Calculated properties

| formula | symmetry | system | functional | remark | result |
|---|---|---|---|---|---|
| Pd$_2$TlTe | No. 51 | - | r2SCAN+rVV10 | - | magnetic moment 0.0 μB/atom |
| Ti4N5 | I4/m | (001) surface | DFT-r2SCAN | - | surface energy 1.3 J/m2 |
| NASICON-type RbZr$_2$(AsO$_4$)$_3$ | - | - | DD-RSH-CAM with spin-orbit coupling | - | computed band gap 8.9 eV |
| half-Heusler MgNiBi | No. 216 | - | DFT-r2SCAN | - | density 8.14 g/cm³; energy above competing phases -22 meV/atom; cohesive energy 3.09 eV/atom; states at Fermi level 0.48 per eV per atom |
| Sr$_2$Pt$_4$SbAs$_2$ | No. 119 | - | RPBE | −1.24 eV on another face | adsorption energy of CO by RPBE -1.009 eV |
| Cs$_2$KSbCl$_6$ | No. 225 | - | DFT-HSE06 | - | computed band gap 4.2 eV |
| Pb$_2$Lu$_2$O$_7$ | No. 227 | start: r²SCAN | GW (G₀W₀@r2SCAN) | - | computed band gap 2.5 eV |
| CaCu2Al | R-3m | - | DFT-r2SCAN | - | computed band gap 0.0 eV |